Calculated properties

| Formula | Space group | Case | Functional | Result |
|---|---|---|---|---|
| Au2 Mg1 O4 Si1 | P-3m1 | - | PBE | density of states within about 0.2 eV of the Fermi level 0.678 states/eV per atom |
| hcp hafnium | - | ε_biax = +1.5% in the (10-10) plane | PBEsol | density of states within about 0.2 eV of the Fermi level 0.832 states/eV per atom; mean Fermi velocity 3.771 10⁵ m/s; energy relative to the unstrained cell 6.844 meV/atom; mean in-plane stress, positive in tension 3.251 GPa |
| Mo1 N2 W1 | P-3m1 | ε_biax = +1.2% in the (0001) plane | PBE | density of states within about 0.2 eV of the Fermi level 0.436 states/eV per atom; mean Fermi velocity 7.295 10⁵ m/s |
| C4 Nb1 V3 | P4/mmm | in the unit cell of Ta3NbC4 | PBE | density of states within about 0.2 eV of the Fermi level 0.660 states/eV per atom |
| Ge1 In1 Sc1 Se4 | I-4m2 | ε_biax = +1% in the (001) plane | revPBE | density of states within about 0.2 eV of the Fermi level 0.282 states/eV per atom; energy relative to the unstrained cell 1.743 meV/atom; mean in-plane stress, positive in tension 1.014 GPa |
| ε-titanium hydride | - | - | WC | density of states within about 0.2 eV of the Fermi level 0.379 states/eV per atom |
| In3 La1 | Pm-3m | - | PBE | density of states within about 0.2 eV of the Fermi level 0.526 states/eV per atom; mean Fermi velocity 5.915 10⁵ m/s; shear modulus (Hill average) 27.91 GPa; Young's modulus (Hill average) 70.58 GPa; elastic constant C11 83.27 GPa; elastic constant C12 33.33 GPa |
| delta-WN | P-6m2 | - | PBE | density of states within about 0.2 eV of the Fermi level 0.529 states/eV per atom; mean Fermi velocity 6.906 10⁵ m/s |